DFT results

Formula	Space group	Case	Functional	Remark	Result
clean β-Ga2O3(010) surface	-	C atom (in C2H5Zn; bonded to 2 H, C and Zn) of reacted ZnEt2 (split into C2H5Zn (on Ga and O) and C2H5 (on Ga)), coverage 0.73 per nm²	HSE06 ΔSCF on r2SCAN+rVV10 geometries	its lab check passed, but had no case like this; the surface is metastable, as it has a lower form; other products may be lower	BE(C 1s) relative to E_vac of the surface prior to adsorption (single-line experimental calibration) 290.77 eV
hydroxylated hexagonal La2O3(0001) surface at a coverage of 10.0 OH nm⁻²	-	surface O atom (bonded to H and 2 La, and to Zr of the adsorbate; donating an H bond to O; 0.1 Å below the adsorbate-free surface's top heavy atom) beside the adsorbed product of the step O-H* + O-Zr(C5H5)(NMe2)2* → (O)2Zr(C5H5)(NMe2)* + HNMe2 (earlier: ZrCp(NMe2)3 binds at O-H and loses NMe2 as HNMe2), coverage 0.83 per nm²	r2SCAN on r2SCAN+rVV10 geometries	one of several forms of this termination; the surface is metastable, as it has a lower form; the product may have lower forms; a little less sure, as it converged slowly	Bader charge of O with the core hole (hole charge included) -0.89 e
orthorhombic hafnium oxide (HfO2)	#29	(H_i + Ti_Hf) complex, charge -2, spin 1/2, about C1 symmetry, nucleus: Hf with 7 O at 2.02 to 2.30 Å, 3.72 Å from the atom with the most spin	PBEsol on HSE06 geometries	the electron may be partly the host's own	site spin magnetisation (Voronoi-cell integration) 0.004 electrons
reaction Ru(PhEt)(chd)* → Ru(cyclo[C(CH2CH2)CHCHCHCHCH])(chd)* + H* on Ru(10-15) precovered with 5.9 NH per nm²	-	1.69 nm² cell, PhEt: ethylbenzene, chd: 1,3-cyclohexadiene	rev-vdW-DF2	the layer rearranges into a higher form than its reference, and a lower one may exist; the search may have missed a lower arrangement of the layer	C-H separation at the saddle point for the dissociating bond 1.50 Å; TS imaginary mode frequency with a frozen slab (absolute value) 932 cm⁻¹; total net Bader charge of the adsorbed species in the TS geometry -0.97 e; change in forward activation energy on including zero-point energy -0.16 eV
one Ga atom adsorbed on the (111) face of TiN terminated by NH in place of every atom of the next N plane	-	-	RPBE	the same calculation in r2SCAN+rVV10 missed its lab check on metal adatoms; an idealized termination	adsorption energy relative to the free atom (negative = bound) -1.684 eV
first intermediate in the aqueous cleavage of the Si-O bond of Si(CH2Cl)(CH3)2-OSiH3 (a cluster model of a silylated oxide or low-k film) by water	-	3 further explicit waters, in pure water, associative path; at this point: adduct	B3LYP-D4/C-PCM	-	r(Si–O_leaving) 1.814 Å
clean Ge(001)-(2×1) surface	-	reaction GeH3SiH3(g) → GeH2SiH3* + H* (dissociative adsorption) at neighbouring atoms of two dimers in one row (bare Ge and bare Ge), 2.56 nm² cell	transition-state theory on RPBE//r2SCAN+rVV10	r2SCAN+rVV10 missed its lab check on barriers	base-10 logarithm of the per-site rate (s⁻¹, per free site) of barrier crossing from the gas at 1 Torr and 300 °C -5.6; base-10 logarithm of the per-site rate (s⁻¹, per free site) of barrier crossing from the gas at 1 Torr and 400 °C -4.6; base-10 logarithm of the per-site rate (s⁻¹, per free site) of barrier crossing from the gas at 1 Torr and 500 °C -3.9
amorphous SiO2 with a surface OH density of 4.1 nm⁻²	-	gain peak (mostly the umbrella of CH3 bonded to Si) in the infrared difference spectrum (after less before, reacting groups only, field normal to the surface, 20 cm-1 line width) of the step O-H* + SiMe3(NEt2) → O-SiMe2(NEt2)* + CH4, 1.5 nm² cell	r2SCAN+rVV10	such values missed their lab check in r2SCAN+rVV10; one small patch, and a learned potential made the glass; the product may have lower forms	harmonic vibrational frequency 1280 cm⁻¹
non-defect Ge–Ge bond near the interface of Ge(001) covered by GeO2	-	0.8 Å into the Ge from interface 2, at a site bonded to 3 Ge + 1 O	HISS	one site in one model; shallow levels aren't counted	most stable charge state over the full Ge bandgap 0.00 e
gas-phase reaction GeCl2I2 + HI → GeClI3 + HCl	-	-	PW6B95-D3(BJ)//ωB97X-D3(BJ)	the same calculation in ωB97M-V missed its lab check on activation energies	singlet TS enthalpy relative to isolated reactants (T = 298 K) 121.4 kJ mol⁻¹
cubic Y2O3	Ia-3	Zn on Y's site, charge 0, spin 1/2, on the Y site with 6 O at a mean 2.28 Å, about C1 symmetry, nucleus: O with 4 Y at 2.26 to 2.37 Å, 2.79 Å from the atom with the most spin	HSE06	a lower, rearranged state exists	principal component of A(¹⁷O) with the smallest absolute value -1.30 MHz; ¹⁷O A-tensor eigenvalue of intermediate magnitude -1.46 MHz; largest-magnitude principal value of the ¹⁷O hyperfine tensor -36.9 MHz; core-polarization contribution to the ¹⁷O isotropic hyperfine coupling constant 10.0 MHz
(001) face of silicon (2×1 structure, rest of the surface covered with H)	-	band of the symmetric Ge-H stretch of GeH3 bonded to Si (one mode per cell) at the reacting site after the step Ge2H6(g) → GeH3* + GeH3* (at the two atoms of one dimer (bare Si and bare Ge)), 2.4 nm² cell	r2SCAN+rVV10	not checked against measurements; the product may have lower forms	surface-normal component of the infrared intensity per cell 17 km/mol
an N dangling bond (backed by three Ga) with S in place of the N near the interface of Si3N4 on the polar faces of GaN	-	1.1 Å into the GaN from interface 2, the N face, (000-1), of GaN against Si3N4	r2SCAN	one site in one model; not checked against measurements	passivation reaction energy (negative if exothermic) exchanging atoms with orthorhombic S8 and N2 molecules (Fermi level at mid-gap of GaN) -1.62 eV
HfSiO4	I41/amd	Sb on Hf's site, net spin 1 μB at charge -2 and 0 μB at charge -3	HISS	one charge is never the lowest (negative U); a lower electronic state was found; one vibration describes it poorly; such barriers missed their lab check, and real ones can be far lower	classical electron capture barrier at charge -2 from the configuration coordinate diagram 0.61 eV; electron capture barrier from Marcus theory (initial charge state -2) 0.26 eV
rhombohedral antimony telluride (Sb2Te3)	#166	tetradymite structure, in tension along [10-10], other stresses relaxed	HSE06 on r2SCAN+rVV10 geometries	past the first instability in r2SCAN+rVV10; on a coarse k-mesh that may miss the band edges	band gap at the r2SCAN+rVV10 ideal strength 0.00 eV
amorphous indium zinc oxide with an atomic In:Zn ratio of 5:1	-	O atom (bonded to 3 In at 2.10 to 2.13 Å), defect-free, quenched sample 6	r2SCAN	such values missed their lab check; a learned potential made the glass	electric quadrupole coupling constant C_Q of the O-17 nucleus 4.28 MHz; quadrupolar asymmetry parameter ηQ 0.67
silicon nitride wet-etch step in which H2O cleaves the Si-N bond of the model cluster Si(NH2)2(OH)-NHSiH3 in aqueous solution	-	2 further explicit waters, in pure water, associative path	LC-ωPBE-D3(BJ)/SMD//B3LYP-D4	this method missed its lab check; ωB97M-V's Si-N barriers are far below those from measured etch rates	ΔG‡ at 25 °C (maximum rise in G from the reactants or any prior minimum) 58.2 kJ mol⁻¹; base-10 logarithm of the per-bond Eyring rate (s⁻¹) in neat water at 25 °C 2.6
AlH(CH3) adsorbed on Al/Co-terminated CoAl(110) precovered with 6.6 CO per nm²	-	0.91 nm² cell	rev-vdW-DF2	-	q_ads (Bader) 0.74 e; Δφ on adsorption -0.37 eV; highest harmonic wavenumber of the adsorbate 3029 cm⁻¹
2H-MoTe2 (P63/mmc) with V on 12.5% of the Mo sites (1.6×10²¹ cm⁻³)	-	bulk layered crystal, periodic array of neutral dopants, at the undoped r2SCAN+rVV10 lattice, no spin-orbit coupling	TASK on r2SCAN+rVV10 geometries	not checked against measurements; its carriers are neither clearly free nor bound; the valence band edge is ill-defined	band center of the majority-spin V d impurity band in the conduction band relative to E_VBM 1.28 eV; E_min(V d, majority spin, CB) − E_VBM 0.82 eV; E_top − E_VBM of the majority-spin V d resonance in the conduction band 2.26 eV; fractional occupation of the majority-spin V d level in the CB 0.0 %; V site-projected fraction of the majority-channel V d-like CB states 38 %
amorphous Si3N4 with 4.3 F and 4.3 NH per nm²	-	band of the N-H stretch of NH bonded to two Si (2 modes per cell), 1.2 nm² cell	PBEsol	not checked against measurements; one small patch, and a learned potential made the glass	surface-normal component of the infrared intensity per cell 37 km/mol
P42/nmc HfO2 containing 3.12 cation% Sr, compensating O vacancies on 1.56% and further uncompensated O vacancies on 1.56% of the O sites	-	stress-free, one quasi-random Hf31SrO62 cell	r2SCAN	not checked against measurements; the tetragonal cell is distorted, and is tetragonal only on average	average ion-clamped dielectric constant ε∞ 4.81
Al(iPr-amd)(C2H5)2 adsorbed on Al/Cu-terminated η2-CuAl(001) (axes b < c < a)	-	iPr-amd: N,N'-diisopropylacetamidinate	RPBE//rev-vdW-DF2	the same calculation in rev-vdW-DF2 missed its lab check; some starts fell apart, so it may be short-lived	binding energy to the surface (negative if bound) 1.27 eV; formation energy ΔEf with respect to solid aluminum and gaseous CH4, NH3 and H2 11.84 eV
amorphous gallium zinc oxide with an atomic Ga:Zn ratio of 2:1	-	O atom (bonded to 2 Ga and 1 Zn; 3.17 Å from the defect) at an O vacancy (charge 0; the missing O was bonded to 2 Ga and 1 Zn; nearest metals Ga at 1.4 Å, Zn at 1.7 Å, Ga at 1.8 Å, Zn at 3.3 Å and Ga at 3.5 Å)	LAK on r2SCAN geometries	such values missed their lab check; a learned potential made the glass	electric quadrupole coupling constant C_Q of the O-17 nucleus 4.36 MHz
rhombohedral lanthanum aluminate	#167	(v_Al + N_O) complex, charge +2, atom: N with 2 O at 1.28 Å and 3 La at 2.75 to 3.12 Å, part of the defect	r2SCAN	-	ground-state Bader charge of N 0.53 e